Calculations on a Ga atom (bonded to 4 O at 1.83 to 1.87 Å) (the lower in coupling of 2 such) in amorphous Ga-Zn oxide (Ga:Zn = 1:1) (defect-free, quenched sample 7) with HSE06 on r2SCAN geometries (remark: such values missed their lab check; a learned potential made the glass) yield a ⁷¹Ga C_Q of 15.4 MHz.
Calculations on Sb on Zn's site in MgZnSe2 (P-4m2) (an ordered alloy) with r2SCAN+rVV10 with HSE06 band edges yield an E_ZPL (hole capture, initial charge 0) of 2.00 eV, a lattice relaxation energy for hole capture by the 0 charge state of 0.78 eV, an average vibrational quantum for hole capture by a center of charge 0 of 16 meV, a lower limit of the Huang-Rhys parameter for hole capture at q = 0 of 49.5, a classical barrier for nonradiative hole capture in charge state 0 of 0.48 eV and an emission FWHM at 300 K for hole capture in charge state 0 of 0.48 eV.
With LC-ωPBE-D3(BJ)/SMD//B3LYP-D4, we obtain for aqueous Si–H bond cleavage in SiH3-H by H2O with the assistance of NH3 (1 M etchant, 3 more waters treated explicitly, associative channel) (remark: this method missed its lab check; in ωB97M-V/SMD it lies below a neighboring minimum, so is no barrier from that side) a ΔG‡ for H transfer via TS3 measured from the separated reactants at 25 °C of 79.2 kJ/mol.
Calculations on the reaction Si-O + CH3OH → Si-OCH3 + H-O of one molecule with one Si-O bond in a-HfSiO4 (at one 1.59 Å bond selected for low product energy, attacked Si coordinated by 4 O, leaving O by 1 Si and 1 Hf, Si–O–Hf angle 103°) with r2SCAN+rVV10 (remark: barely checked against measurements; a learned potential made the glass; probably about 0.2 eV too low, to judge by coupled cluster on molecules; the search is unsure in glasses with a metal; leaves out any barrier to the bond's final parting) yield a transition state energy ETS (referenced to the free gas and pristine glass) of 0.69 eV.
Calculations on the reaction CHCOH* → CHCO* + H* on Rh(100) with rev-vdW-DF2 yield a TS O···H distance (bond cleavage) of 1.41 Å, a magnitude of the imaginary frequency at the transition state in the rigid-slab approximation of 1465 1/cm, a net Bader charge on the adsorbate in the activated complex of -0.38 e and a zero-point energy correction to the forward activation energy of -0.23 eV.
With HSE06 (partly with r2SCAN force constants) + T-matrix, we obtain for an Al interstitial defect in wurtzite gallium nitride (P63mc) (defect charge of +1) (remark: not checked against measurements; the defect's scattering is probably a little low; a charged defect's resonance can depend on the cell's size; rough, as an atom is too loosely held to be harmonic) a lowest resonant phonon-scattering frequency, sharp or broad, from the scattering phase shifts of 1.8 THz.
With HSE06 on r2SCAN geometries, we obtain for an O atom (bonded to 2 In and 1 Ga at 1.85 to 2.28 Å) in a-InGaO (In:Ga = 2:1) (pristine, quenched model 5) (remark: such values missed their lab check; a learned potential made the glass) a ¹⁷O quadrupole coupling constant (C_Q) of 5.11 MHz.
With RPBE//r2SCAN+rVV10, we obtain for the reaction 1/2 N2(g) → N(surface) on iridium (100) surface, bare before adsorption, with 3.4 × 10¹⁴ N atoms/cm² adsorbed (1.18 nm² supercell) (remark: r2SCAN+rVV10 missed its lab check; a rebuilt layer, which a real surface needn't reach) an avg. reaction energy, zero to current coverage of 0.09 eV and an average reaction energy from 0.9 per nm² to this coverage of 0.06 eV.
With r2SCAN+rVV10 with HSE06 band edges, we obtain for I on Se's site in orthorhombic Sb2Se3 (Pnma) (on the 4c site with 3 Sb neighbours at a mean 2.76 Å) (remark: a lower state may be missing; this method missed its lab check) a maximum stable charge state of 1 e and a lowest stable charge state of -1 e.
With optB86b-vdW on r2SCAN geometries, we obtain for a substitutional Ge impurity at the W site in tungsten disilicide (I4/mmm) (rich limits from the elemental reference phases or the onset of spontaneous vacancy formation, neglecting secondary compound phases) (remark: not checked against measurements; may not be converged with the cell's size) a defect formation energy of dissolved Ge, W-rich chemical potentials, bulk Ge reference of 5.14 eV and a defect formation energy of dissolved Ge, Si-rich chemical potentials, bulk Ge reference of 4.22 eV.
With r2SCAN+rVV10, we obtain for Pd_5 on ML 1T-SnS2 (lowest-energy structure lying parallel to the surface) (remark: the flat form isn't level) a shortest Pd-Pd internuclear distance in the cluster of 2.81 Å, a shortest interatomic distance to S in the surface of 2.29 Å, a Bader charge transfer from the cluster to the support (positive when the cluster loses electrons) of 0.71 e, a net spin magnetization of the cluster by Hirshfeld partitioning of 0.0 μB and a cluster–support adhesion energy, E_adh (gas-phase cluster fixed in the adsorbed geometry as reference, positive for binding) of 10.37 eV.
Calculations on Ti migration by the vacancy mechanism in Ru2Al3 (I4/mmm) (on Al's site, paired with a vacancy of Al) with DFT (r2SCAN) (remark: not checked against measurements; a lower, disordered structure isn't counted) yield a solute–vacancy binding energy (positive = attractive) of -0.03 eV.